Co_2/bixbyite-In2O3(111) (bare) (lowest energy found, reactions with the surface allowed) was studied in r²SCAN+rVV10 (remark: it reacts with the surface, and a lower structure may well be missing), where its shortest Co-Co distance within the cluster equals 2.43 Å, its shortest distance to a surface O atom equals 1.81 Å, its net Bader charge on the cluster equals 1.45 e, its net Hirshfeld spin moment on the cluster equals 3.9 μB and its adhesion energy against the free cluster frozen in this shape (positive if bound) equals 5.18 eV.
the Co_4 cluster on α-cristobalite SiO2(101) (2.4 OSiMe3/nm², 2.4 OH/nm²) (most stable horizontal arrangement) was studied in r²SCAN+rVV10 (remark: may include a change of the surface itself; an atom lies within the surface; the flat form isn't level), where its shortest Co-Co distance within the cluster equals 2.24 Å, its shortest distance to a surface H atom equals 1.79 Å, its net Bader charge on the cluster equals 0.26 e, its net Hirshfeld spin moment on the cluster equals 7.9 μB and its adhesion energy against the free cluster frozen in this shape (positive if bound) equals 1.56 eV.
Within r²SCAN+rVV10, a 2-atom Co cluster on β-Si3N4(10-10) with 4.5 NH2 and 4.5 NH per nm² (lowest-energy non-flat-lying structure) (remark: an atom lies within the surface) is found to have a shortest Co-Co distance within the cluster of 2.18 Å, a shortest distance to a surface N atom of 2.06 Å, a net Bader charge on the cluster of -0.01 e, a net Hirshfeld spin moment on the cluster of 4.1 μB and an adhesion energy against the free cluster frozen in this shape (positive if bound) of 2.07 eV.
a 2-atom Co cluster on the clean TiSi2 (C54) (001) surface (lowest energy found, reactions with the surface allowed) was studied in r²SCAN+rVV10 (remark: may include a change of the surface itself; it reacts with the surface, and a lower structure may well be missing; the thin slab distorts; the surface is metastable, as it has a lower form), where its shortest Co-Co distance within the cluster equals 2.36 Å, its shortest distance to a surface Si atom equals 2.14 Å, its net Bader charge on the cluster equals -1.86 e, its net Hirshfeld spin moment on the cluster equals 1.5 μB and its adhesion energy against the free cluster frozen in this shape (positive if bound) equals 8.73 eV.